ScO₂ (scandium oxide) in C2/m, (010) face, 10.1 Å thick film by HSE06 → calculated minimum direct band gap 4.319 eV
Ni2CuAl4 in Amm2 by PBEsol → density of states within about 0.2 eV of the Fermi energy 0.366 states/eV per atom
CoPdO₂ delafossite, Bi substituting for Co (Bi(Co)), 25% Bi substitution by rVV10 → density of states within about 0.4 eV of the Fermi energy 0.517 states/eV per atom
VMnAl2 in F-43m, (110) surface, 8.3 Å film by r2SCAN (remark: doubtful) → magnetic moment 0.24 Bohr magnetons per atom
Ti₄AlC₃ (titanium aluminum carbide) in P6₃/mmc, Ni substituting for Al (Ni(Al)), 16.7% Ni substitution by r2SCAN → density of states within about 0.4 eV of the Fermi energy 0.328 states/eV per atom
KHg₂AlS₄ (potassium mercury aluminum sulfide) in I222, (100) face, 12.8 Å thick film by r2SCAN → E_vac − E_CBM 3.95 eV
In4Ga2AlAs7 in R3m, neutral In vacancy (site 3 of 4), 56-atom cell, from the pure elements by AM05 (remark: doubtful: it includes the strain energy of another functional's geometry) → defect formation enthalpy ΔHf 2.68 eV
Zr₃Hf₂Se₄Te₆ in Cm, 2D sheet, 2-layer stack by rVV10 → density of states within about 0.2 eV of the Fermi energy 0.218 states/eV per atom
SrIn₄Ga₃ intermetallic in P4/mmm, Li substituting for Ga (Li(Ga)) (5-fold site), on 1 of 12 sublattice sites by PBEsol → density of states within about 0.4 eV of the Fermi energy 0.344 states/eV per atom
Sc₄IrCu₂Zn intermetallic in R-3m by r2SCAN → unit cell dimension a 4.599 Å, c 22.59 Å
SbTeSe in P-1 by SOGGA (remark: doubtful: the k-mesh, or the interpolation on it, may be too coarse) → mean atomic volume 27.7 Å³/atom
chalcopyrite AlAgTe₂ by LDA → calculated largest Eg near the Fermi energy 1.128 eV, calculated E_gap (HOMO-LUMO) 1.128 eV; vs expt.: band gap 2.35 eV (chalcopyrite)